Computed values

[r²SCAN+rVV10 shifted to the HSE06 gap] FPSi [P3m1, #156]: refractive index at long wavelengths = 2.24, electronic permittivity = 5.02, refractive index at 589 nm = 2.35, birefringence at long wavelengths = 0.567, birefringence at 589 nm = 0.671, Abbe number = 16